Relaxed structures from a DFT study of an SnS-type monolayer of GeSe; at +2% strain along the zigzag axis with the other axis held

They can include metastable forms, forms that only their symmetry keeps from distorting, and reference structures, such as a clean host or a free molecule. Many lattices were held, and may come from another functional.

A free-standing sheet (2 Ge and 2 Se atoms), relaxed in r2SCAN+rVV10:
4
Lattice="4.6158 0 0 0 3.8478 0 0 0 17" pbc="T T F"
Se 1.365 0 6.91
Ge 2.726 1.924 7.994
Ge 0.002 0 9.006
Se 1.363 1.924 10.09

A free-standing sheet (2 Ge and 2 Se atoms), relaxed in r2SCAN:
4
Lattice="4.7529 0 0 0 3.828 0 0 0 17" pbc="T T F"
Se 1.415 0 6.916
Ge 2.785 1.914 7.999
Ge 0.024 0 9.001
Se 1.394 1.914 10.084

A free-standing sheet (2 Ge and 2 Se atoms), relaxed in PBEsol:
4
Lattice="4.0706 0 0 0 4.0222 0 0 0 17" pbc="T T F"
Se 1.161 0 6.869
Ge 2.451 2.011 7.926
Ge 4.025 0 9.074
Se 1.244 2.011 10.131

A free-standing sheet (2 Ge and 2 Se atoms), relaxed in LDA:
4
Lattice="4.0258 0 0 0 3.9909 0 0 0 17" pbc="T T F"
Se 1.133 0 6.887
Ge 2.434 1.995 7.908
Ge 3.97 0 9.092
Se 1.246 1.995 10.113
